trigonal SbSI (space group P$\bar{3}$m1) by r²SCAN+D4 => ρ$_{calc}$ 4.98 g/cm³, signed distance to the hull of all other phases (positive above) 91 meV/atom; vs observed: SbSI (phase not stated): density 5250 kg/m³, or 5.25 g/cm³ (273 K)
hexagonal LaTa$_3$W$_3$MoSe$_{14}$ (space group P$\bar{6}$) by r²SCAN+rVV10 => ρ$_{calc}$ 7.86 g/cm³, signed distance to the hull of all other phases (positive above) 55 meV/atom, cohesive energy E$_c$ 5.33 eV/atom
Ta8Nb4N11 (space group R-3m) by DFT-r2SCAN => ρ$_{calc}$ 12.80 g/cm³, signed distance to the hull of all other phases (positive above) 54 meV/atom, cohesive energy E$_c$ 7.44 eV/atom, electronic density of states at the Fermi level N(E$_F$) 0.11 per eV per atom
triclinic IrTaF$_9$ (space group P$\bar{1}$) by r²SCAN+D4 => ρ$_{calc}$ 5.85 g/cm³, signed distance to the hull of all other phases (positive above) 78 meV/atom
MnP-type WP by DFT-r2SCAN => ρ$_{calc}$ 12.27 g/cm³, signed distance to the hull of all other phases (positive above) 34 meV/atom, cohesive energy E$_c$ 6.07 eV/atom, electronic density of states at the Fermi level N(E$_F$) 0.37 per eV per atom; vs observed: density 12.3 g/cm³ (MnP-type)
hexagonal Ra$_2$BaSrRu$_2$O$_9$ (space group P6$_3$/mmc) by DFT-r2SCAN => ρ$_{calc}$ 7.13 g/cm³, signed distance to the hull of all other phases (positive above) -1 meV/atom, cohesive energy E$_c$ 5.27 eV/atom
scheelite-type CaZnF$_4$ by DFT-r2SCAN => ρ$_{calc}$ 3.97 g/cm³, signed distance to the hull of all other phases (positive above) 13 meV/atom, cohesive energy E$_c$ 4.58 eV/atom
rhombohedral Ta$_2$InC (space group R$\bar{3}$m) by DFT-r2SCAN => ρ$_{calc}$ 12.44 g/cm³, signed distance to the hull of all other phases (positive above) 35 meV/atom, cohesive energy E$_c$ 6.97 eV/atom, electronic density of states at the Fermi level N(E$_F$) 0.41 per eV per atom
hexagonal K$_3$TaF$_8$ (space group P6$_3$mc) by r²SCAN+rVV10 => ρ$_{calc}$ 4.22 g/cm³, signed distance to the hull of all other phases (positive above) -16 meV/atom, cohesive energy E$_c$ 4.92 eV/atom
tetragonal Sr$_4$PdCd$_3$ (space group P4/mmm) by r²SCAN+rVV10 => ρ$_{calc}$ 5.48 g/cm³, signed distance to the hull of all other phases (positive above) 38 meV/atom, cohesive energy E$_c$ 2.39 eV/atom, electronic density of states at the Fermi level N(E$_F$) 0.61 per eV per atom
cubic NaSbTe$_2$ (space group Fd$\bar{3}$m) by r²SCAN+rVV10 => ρ$_{calc}$ 5.37 g/cm³, signed distance to the hull of all other phases (positive above) -26 meV/atom, cohesive energy E$_c$ 2.76 eV/atom; vs observed: NaSbTe2 (cubic, Fm-3m): density 5.24 g/cm³ (calculated from lattice parameters; quenched, metastable)
orthorhombic CoGe (space group Pnma) by DFT-r2SCAN => ρ$_{calc}$ 8.37 g/cm³, signed distance to the hull of all other phases (positive above) -83 meV/atom, cohesive energy E$_c$ 4.41 eV/atom; vs observed: CoGe (Ni3Sn4 type, C2/m): density 8.24 g/cm³ (pycnometric)
hexagonal TlHf$_2$GeTe$_2$ (space group P6$_3$/mmc) by r²SCAN+rVV10 => ρ$_{calc}$ 9.48 g/cm³, signed distance to the hull of all other phases (positive above) 7 meV/atom, cohesive energy E$_c$ 4.88 eV/atom, electronic density of states at the Fermi level N(E$_F$) 0.26 per eV per atom
triclinic Mg$_{11}$ZnP$_4$N$_4$ (space group P1) by DFT-r2SCAN => ρ$_{calc}$ 2.98 g/cm³, signed distance to the hull of all other phases (positive above) 36 meV/atom, cohesive energy E$_c$ 3.47 eV/atom
D03 Fe$_3$Si by DFT-r2SCAN => ρ$_{calc}$ 7.31 g/cm³, signed distance to the hull of all other phases (positive above) 15 meV/atom, cohesive energy E$_c$ 4.87 eV/atom, electronic density of states at the Fermi level N(E$_F$) 0.69 per eV per atom; vs observed: density 7.24 g/cm³ (X-ray)
Ga3SbCl6 (space group P21) by r²SCAN+rVV10 => ρ$_{calc}$ 3.06 g/cm³, signed distance to the hull of all other phases (positive above) 49 meV/atom, cohesive energy E$_c$ 3.06 eV/atom
orthorhombic Mg$_3$In$_2$AlP$_3$Se$_3$ (space group Pmn2$_1$) by r²SCAN+rVV10 => ρ$_{calc}$ 3.67 g/cm³, signed distance to the hull of all other phases (positive above) 68 meV/atom, cohesive energy E$_c$ 3.68 eV/atom
hexagonal NaMg$_6$Hf$_6$VB$_{28}$ (space group P6/m) by DFT-r2SCAN => ρ$_{calc}$ 6.45 g/cm³, cohesive energy E$_c$ 5.96 eV/atom, electronic density of states at the Fermi level N(E$_F$) 0.121 per eV per atom
rhombohedral Bi$_2$O$_3$ (space group R$\bar{3}$) by DFT-r2SCAN => ρ$_{calc}$ 8.33 g/cm³, signed distance to the hull of all other phases (positive above) 45 meV/atom, cohesive energy E$_c$ 3.86 eV/atom; vs observed: Bi2O3 (P21/c): cohesive energy 1735.6 kJ/mol (298 K, enthalpy of atomisation at 298.15 K); Bi2O3 (bismite, P21/c): density 9.2 g/cm³ (298 K)
TaNi2Pd (space group I4/mmm) by DFT-r2SCAN => ρ$_{calc}$ 12.80 g/cm³, signed distance to the hull of all other phases (positive above) 65 meV/atom, cohesive energy E$_c$ 5.66 eV/atom, electronic density of states at the Fermi level N(E$_F$) 0.35 per eV per atom
orthorhombic RhTiCl$_7$ (space group Pnnn) by r²SCAN+U => ρ$_{calc}$ 2.72 g/cm³, signed distance to the hull of all other phases (positive above) 65 meV/atom
orthorhombic LiCuO$_2$ (space group Cmcm) by r²SCAN+U => ρ$_{calc}$ 4.54 g/cm³, signed distance to the hull of all other phases (positive above) 22 meV/atom
monoclinic MgMn$_3$Mo$_4$O$_{16}$ (space group Cm) by r²SCAN+U => ρ$_{calc}$ 4.05 g/cm³, signed distance to the hull of all other phases (positive above) 15 meV/atom
monoclinic CuNi$_{40}$IrTe$_{32}$ (space group Pm) by DFT-r2SCAN => ρ$_{calc}$ 7.95 g/cm³, signed distance to the hull of all other phases (positive above) 21 meV/atom, cohesive energy E$_c$ 3.80 eV/atom, electronic density of states at the Fermi level N(E$_F$) 0.66 per eV per atom
tetragonal Mg$_6$Zn$_5$In$_2$Sb$_2$O$_{18}$F$_2$ (space group I$\bar{4}$) by DFT-r2SCAN => ρ$_{calc}$ 5.27 g/cm³, signed distance to the hull of all other phases (positive above) 28 meV/atom, cohesive energy E$_c$ 4.52 eV/atom
scheelite CeGeO$_4$ by DFT-r2SCAN => ρ$_{calc}$ 6.35 g/cm³, signed distance to the hull of all other phases (positive above) 26 meV/atom, cohesive energy E$_c$ 5.94 eV/atom
orthorhombic MoO$_3$ (space group P2$_1$2$_1$2$_1$) by DFT-r2SCAN => ρ$_{calc}$ 3.97 g/cm³, signed distance to the hull of all other phases (positive above) 6 meV/atom, cohesive energy E$_c$ 5.60 eV/atom; vs observed: MoO3 (Pnma): density 4.632 g/cm³; MoO3 (rhombic, Pnma): cohesive energy 5.5367 eV per atom (0 K)
orthorhombic Ag$_2$O (space group Ibam) by DFT-r2SCAN => ρ$_{calc}$ 7.76 g/cm³, signed distance to the hull of all other phases (positive above) 16 meV/atom, cohesive energy E$_c$ 2.99 eV/atom; vs observed: Ag2O (Pn-3m): cohesive energy 2.92 eV per atom (heats of formation); Ag2O (cubic, Pn-3m): density 7.14 g/cm³ (289.65 K)
hexagonal W$_4$PtC$_3$ (space group P$\bar{6}$m2) by DFT-r2SCAN => ρ$_{calc}$ 17.11 g/cm³, signed distance to the hull of all other phases (positive above) 36 meV/atom, cohesive energy E$_c$ 7.71 eV/atom, electronic density of states at the Fermi level N(E$_F$) 0.25 per eV per atom
monoclinic ordered Zr$_{0.5}$Ti$_{0.5}$O$_2$ (space group P2/c) by DFT-r2SCAN => ρ$_{calc}$ 4.37 g/cm³, signed distance to the hull of all other phases (positive above) 50 meV/atom, cohesive energy E$_c$ 7.11 eV/atom; vs observed: Zr0.5Ti0.5O2 (orthorhombic, Pbcn): density 5.15 g/cm³ (theoretical density from unit cell)
orthorhombic Ba$_7$Ge$_2$S$_6$ (space group Imm2) by DFT-r2SCAN => ρ$_{calc}$ 4.32 g/cm³, signed distance to the hull of all other phases (positive above) 79 meV/atom, cohesive energy E$_c$ 4.64 eV/atom
monoclinic NaMg$_{16}$Zn$_{15}$HTe$_{31}$ (space group Cm) by HSEsol => ρ$_{calc}$ 4.52 g/cm³, signed distance to the hull of all other phases (positive above) 46 meV/atom